DFT results

Within LAK on r2SCAN geometries, the nearest metal to an H on metal at interstitial H (charge -1) in amorphous InGaZnO4 (a-InGaZnO4) (remark: such values missed their lab check, which had only other elements; a learned potential made the glass; some sites include a lasting rearrangement of the glass; most sites probably have a lower form) is found to have an average absolute ¹¹⁵In quadrupole coupling constant C_Q over 16 sites occupied by In of 221 MHz, a ¹¹⁵In C_Q magnitude (min. of 16 In sites) of 111 MHz, a largest ¹¹⁵In NMR quadrupolar coupling magnitude C_Q among 16 sites where the atom in question is indium of 415 MHz, a SD (1σ) of abs(C_Q) for ¹¹⁵In over 16 In sites of 86 MHz, a size of the quadrupole coupling C_Q of ¹¹⁵In (mean over the 8 sites where it's bonded to 4 O and 1 H) of 245 MHz and a size of the quadrupole coupling C_Q of ¹¹⁵In (mean over the 8 sites where it's bonded to 5 O and 1 H) of 197 MHz.